DFT results

PtAl$_{4}$Ge, (101)-cut slab, ≈14-Å-thick layer with the outermost Al substituted by Ga, indices in the ordered crystal's lattice basis
functional: HSE06
WF: 4.0 eV

tetragonal Rh$_{3}$Pd (space group I4/mmm), neutral palladium monovacancy (V$_\text{Pd}$), simulation box of 32 atoms
functional: MGGAC
density of electronic states g(E) within roughly 0.4 eV on either side of the Fermi level: 1.443 states/eV per atom

orthorhombic Au$_{2}$CdSiSe$_{4}$ (space group Pmn2$_{1}$)
functional: r2SCAN
formation enthalpy: -0.3 eV atom⁻¹

tetragonal BaYCo$_{4}$P$_{4}$ (space group P4/mmm), (101)-oriented surface, slab thickness = 3.5 Å
functional: PBEsol
density of electronic states g(E) within roughly 0.2 eV on either side of the Fermi level: 0.868 states/eV per atom
spin polarization around the Fermi energy: -41.98 %
largest on-site spin moment: 0.589 μB

InGa2Sb3 (space group Cmc21)
functional: HSE06
calculated E$_{g}$ (direct): 0.446 eV

triclinic NiCu$_{7}$Zn$_{4}$ (space group P-1), gold-for-copper substitution (Au$_\text{Cu}$) (next to 7 Cu, 2 Ni and 3 Zn), on 1 of 14 sublattice sites
functional: r2SCAN+rVV10
density of electronic states g(E) within roughly 0.4 eV on either side of the Fermi level: 0.327 states/eV per atom

monoclinic Zr$_{2}$CoGe (space group P2$_{1}$/m), (100)-oriented surface, slab thickness = 10.1 Å
functional: r2SCAN
WF: 3.4 eV

GdPtSi, (110)-cut slab, ~7 Å thick, outermost Pt replaced by Ni
functional: HSEsol
calculated bandgap: 0.0 eV

Ag19PdCu12 (space group R3m)
functional: SG4
density of electronic states g(E) within roughly 0.4 eV on either side of the Fermi level: 0.282 states/eV per atom

tetragonal La$_{5}$AgIn$_{4}$ (space group P4/mmm), (110)-oriented surface, slab thickness = 10.4 Å
functional: HSE12
remark: doubtful: it includes the strain energy of another functional's geometry
surface energy γ: 0.8 J/m2

hexagonal TaRuGe (space group P-6m2), (11-20)-oriented surface, slab thickness = 4.3 Å
functional: PBEsol
surface energy γ: 2.3 J/m2

La2AsSb (space group P63/mmc), neutral La vacancy, 32-atom cell
functional: r2SCAN+D3(BJ)-ATM
density of electronic states g(E) within roughly 0.4 eV on either side of the Fermi level: 0.489 states/eV per atom